Calculated properties

the reaction CH3OH* → CH2OH* + H* on Ir(111) precovered with 1.9 (Cp) per nm² (1.61 nm² cell) was studied in RPBE//rev-vdW-DF2 (remark: the layer has a lower arrangement that the search missed; it binds differently on the clean surface; the clean surface's cell may differ in width), where its coverage-induced shift of the transition-state energy from its clean-surface value, both relative to the gas phase equals 0.29 eV.
the decomposition of N2H4* to NH2NH* + H* over Mo(321) in the presence of coadsorbed cyclopentadienyl (Cp) at 2.4 nm⁻² (1.67 nm² surface supercell) was studied in rev-vdW-DF2 (remark: this method missed its lab check on clean surfaces' barriers; the layer has a lower arrangement that the search missed; the clean surface's cell may differ in width), where its coverage-induced shift of the transition-state energy from its clean-surface value, both relative to the gas phase equals 0.18 eV.
Within r2SCAN+rVV10//rev-vdW-DF2, the reaction H2* → 2 H* on Ni/Si-terminated NiSi(111) precovered with 1.9 (EtCp) per nm² (1.54 nm² surface supercell) (remark: the same calculation in rev-vdW-DF2 missed its lab check on clean surfaces' barriers; the clean surface's cell may differ in width; it binds differently on the clean surface) is found to have a coverage-induced shift of the transition-state energy from its clean-surface value, both relative to the gas phase of 0.09 eV.
HI* → H* + I* on PF3-precovered Ru(0001) (2.9 PF3/nm²) (1.02 nm² surface supercell) was studied in optB88-vdW//rev-vdW-DF2 (remark: the same calculation in rev-vdW-DF2 missed its lab check on clean surfaces' barriers; the clean surface's value is doubtful; the saddle is mainly another motion than the bond's breaking), where its coverage-induced shift of the transition-state energy from its clean-surface value, both relative to the gas phase equals -0.19 eV.
Within optB88-vdW//rev-vdW-DF2, the reaction Al(CH3)2Cl* → Al(CH3)2* + Cl* on Al-terminated RuAl(100) precovered with 1.9 dmbd per nm² (1.61 nm² cell, dmbd: 2,3-dimethylbutadiene) (remark: the same calculation in rev-vdW-DF2 missed its lab check on clean surfaces' barriers; the barrier may be too high, as the path starts above the reactants' lowest state; the saddle has no imaginary mode on a rigid slab; the clean surface's cell may differ in width) is found to have a coverage-induced shift of the transition-state energy from its clean-surface value, both relative to the gas phase of 0.32 eV.
Within r2SCAN+rVV10//rev-vdW-DF2, the reaction Rh(hfac)(CO)2* → Rh(CO)2* + hfac* on Rh(211) precovered with 10.1 H per nm² (1.78 nm² cell, hfac: hexafluoroacetylacetonate) (remark: the same calculation in rev-vdW-DF2 missed its lab check on clean surfaces' barriers; the barrier may be far too high, as the path may not begin at the reactant's lowest pose; DFT didn't follow the whole path; the slab's lower magnetic state isn't used; it binds differently on the clean surface; the clean surface's value is doubtful) is found to have a coverage-induced shift of the transition-state energy from its clean-surface value, both relative to the gas phase of 1.42 eV.
Within RPBE//rev-vdW-DF2, the reaction Ru(CO)4* → Ru(CO)3* + CO* on Ru/Si-terminated CsCl-type RuSi(110) precovered with 14.4 Si per nm² (0.97 nm² cell) (remark: the clean surface's value is doubtful) is found to have a coverage-induced shift of the transition-state energy from its clean-surface value, both relative to the gas phase of 1.36 eV.
Within optB88-vdW//rev-vdW-DF2, the reaction Si2H6* + F* → SiH3SiH2* + HF* on Si-terminated C54-TiSi2(111) precovered with 15.4 F per nm² (1.36 nm² surface supercell) (remark: the same calculation in rev-vdW-DF2 missed its lab check on clean surfaces' barriers; the layer has a lower arrangement that the search missed; the surface itself rearranges; the layer rearranges into a lower form than its reference; may include a further rebuilding of the surface; it binds differently on the clean surface) is found to have a coverage-induced shift of the transition-state energy from its clean-surface value, both relative to the gas phase of 0.47 eV.